Computed values

[DFT-r2SCAN] NaCd6F12 (R-3): volume = 14.4 Å^3/atom
[DFT-r2SCAN] Na2BF5 (I4_1/amd): volume = 13.2 Å^3/atom
[DFT-r2SCAN] TcCeH4 (Ama2): volume = 10.0 Å^3/atom
[DFT-r2SCAN] Rh4MgLa2Ge3 (P-4m2): volume = 18.8 Å^3/atom